DFT results

At the LDA level, TeSeO6 in P6/mmm (lattice parameters set to WSeO6 values) shows an average nearest-neighbor distance of 1.849 Å and an average Te-site bond length (6 nearest neighbors) of 1.893 Å.
At the PBE+U level, Ir4Eu2BaGe16 in I4/mmm shows a unit-cell parameter a of 6.555 Å and a unit-cell parameter c of 22.52 Å.
At the GGA-PBEsol level, Ga3As2Sb in Imm2 shows a cell volume per atom of 24.5 Å³/atom.
According to GGA-PBE, V3NbO8 in P2/m has a formation energy of -2.45 eV per atom.